First-principles data

Formula & Space group & System & Functional & Remark & Linear absorption coefficient at a wavelength of 589 nm [per μm] & Maximum theoretical power conversion efficiency (PCE) of a solar absorber layer 500 nm thick [%] & Refractive index at 589 nm & Birefringence at 589 nm & Abbe number & measured \\
\hline
PbCO3 & R3m & gap: HSE06, wavelength: 589, thickness: 500 & an independent-particle absorption spectrum (r2SCAN+rVV10, shifted to HSE06's gap) & on HSE06's gap & 0.00 & 0.0 & 2.06 & 0.261 & 30.5 & PbCO3 (cerussite, Pnma): refractive index = 1.99 (at 589 nm, mean over optical directions), size of the birefringence = 0.275 (at 589 nm) \\